Simulation summary

CaRhN in P4/mmm, No. 123 / r2SCAN / rigidity modulus: 53.6 GPa / tensile modulus: 139 GPa / Poisson's ratio ν: 0.30 / mass per unit volume: 5.40 g cm⁻³ / hydrostatic bulk modulus: 90.3 GPa / A^U: 5.4
ZnBeO2 in I-42d, No. 122 / r2SCAN / electric field gradient Vzz at Zn: 4.35 ×10²¹ V/m² / η of the EFG at Zn: 0.00 / Zn quadrupolar coupling constant CQ (absolute value): 12.8 MHz / highest nuclear quadrupole resonance frequency of zinc: 3.85 MHz / electric field gradient Vzz at Be: -0.06 ×10²¹ V/m² / η of the EFG at Be: 0.00
Sc6Sn2C in Fm-3m, No. 225 / r2SCAN / reflectance at 450 nm: 46 % / reflectance at 550 nm: 43 % / reflectance at 633 nm: 40 % / reflectance at 650 nm: 39 %
C8H6Cl3NO in Pc, No. 7 / r²SCAN+rVV10 / per-atom electron population of the occupied C(2p) states: 2.6 / centre of gravity of the occupied C 2p states with respect to the top of the valence band: -5.38 eV / per-atom electron population of the occupied H(1s) states: 0.6 / centre of gravity of the occupied H 1s states with respect to the top of the valence band: -5.96 eV / per-atom electron population of the occupied O(2p) states: 4.7 / centre of gravity of the occupied O 2p states with respect to the top of the valence band: -3.38 eV
Ca3Al2Ge3 in Pnma, No. 62 / r2SCAN (remark: metallic, and in good metals electrons carry most of the heat) / bulk/shear modulus ratio: 1.25 / longitudinal wave velocity: 5.65 km s⁻¹ / transverse sound velocity: 3.52 km s⁻¹ / average speed of sound: 3.88 km s⁻¹ / Debye temperature (ΘD): 407 K / κL,min: 0.88 W/(m·K)
Hf2NbPd in P4/mmm, No. 123 / r2SCAN / electric field gradient Vzz at Hf: 7.88 ×10²¹ V/m² / η of the EFG at Hf: 0.00 / Hf quadrupolar coupling constant CQ (absolute value): 642 MHz / highest nuclear quadrupole resonance frequency of hafnium: 138 MHz / electric field gradient Vzz at Nb: 9.99 ×10²¹ V/m² / η of the EFG at Nb: 0.00
(NH4)2S in Fm-3m / r²SCAN+rVV10 / calculated energy gap: 3.6 eV
TaIrB in Pmma, No. 51 / r2SCAN / density of states at the Fermi level with spin-orbit coupling: 0.33 per eV per atom / spin-orbit-corrected cohesive energy E_coh: 7.38 eV/atom
Ba3Mg7Ge4 in C2/m, No. 12 / r2SCAN / elastic constant C11: 89.6 GPa / elastic constant C12: 20.6 GPa / elastic constant C13: 11.8 GPa / elastic constant C22: 87.6 GPa / elastic constant C23: 32.7 GPa / elastic constant C33: 60.2 GPa
SrAg5Al7 in Imm2, No. 44 / r2SCAN / V/N: 18 Å3/atom
ZnSiN2 in I-42d / r2SCAN / bulk modulus: 217 GPa
FePt3 in I4/mmm / r2SCAN / nearest-neighbour Fe–Pt distance: 2.75 angstrom / shortest Pt–Pt distance: 2.75 angstrom
InPS4 in P-1, No. 2 / r²SCAN+rVV10 shifted to the HSE06 gap / static index of refraction (electronic only): 2.39 / optical dielectric constant: 5.71 / RI at 589 nm: 2.52 / double refraction at long wavelengths: 0.310 / 589 nm birefringence: 0.372 / Abbe no.: 13 [measured: InPS4 (I-4): refractive index = 2.3784 (at 577 nm, in the basal plane)]
CsBaPuBr6 in P-31c, No. 163 / r²SCAN+U / E_VBM − E_VBM(opposite spin): 1.20 eV / opposite-spin CBM relative to the overall CBM: 1.70 eV
Cs2BaNb2O7 in C2/m / r2SCAN / conduction-band effective mass: 0.79 mₑ
ZrCo4Si2 in P42/mnm / r2SCAN / reflectance at 450 nm: 52 % / reflectance at 550 nm: 62 % / reflectance at 633 nm: 60 % / reflectance at 650 nm: 60 %
La2Pd3ZnSb4 in P-4m2, No. 115 / r2SCAN / calculated Eg^SOC: 0.00 eV
Ti3N2 in P-3m1 / r2SCAN / electric field gradient Vzz at N: 0.49 ×10²¹ V/m² / η of the EFG at N: 0.00 / N quadrupolar coupling constant CQ (absolute value): 0.243 MHz / highest nuclear quadrupole resonance frequency of nitrogen: 0.182 MHz
NaTlHg2Cl8 in P-1 / r²SCAN+rVV10 / ΔEf: -1.1 eV/atom
HfCu6Al in Pmm2, No. 25 / r2SCAN / reflectance at 450 nm: 53 % / reflectance at 550 nm: 55 % / reflectance at 633 nm: 58 % / reflectance at 650 nm: 59 %
BaSn2F6 in C2/c, No. 15 / r²SCAN shifted to the HSE06 gap / direct absorption onset at α = 1 μm⁻¹: 4.66 eV / calculated E_onset − Eg: 0.35 eV / direct absorption onset at α = 10 μm⁻¹: 4.74 eV / α_dir(589 nm): 0.00 per μm / ideal solar cell efficiency for a 0.5 μm thick absorber with direct absorption only: 0.0 %
CaLa3Mg4 in Pmmm, No. 47 / r2SCAN / 3d-projected local density of states at the Fermi level per eV per calcium atom: 0.58 / 5d-projected local density of states at the Fermi level per eV per lanthanum atom: 1.47 / 4f-projected local density of states at the Fermi level per eV per lanthanum atom: 0.11
Nb3SIBr6 in P3m1, No. 156 / r²SCAN+rVV10 shifted to the HSE06 gap / static index of refraction (electronic only): 2.67 / optical dielectric constant: 7.14 / RI at 589 nm: 2.90 / double refraction at long wavelengths: 0.341 / 589 nm birefringence: 1.266 / direct absorption onset at α = 1 μm⁻¹: 1.59 eV
Rb4MgBr6 in R-3c, No. 167 / r²SCAN+rVV10 / nearest-neighbour Mg–Br distance: 2.72 angstrom / nearest-neighbour Rb–Br distance: 3.33 angstrom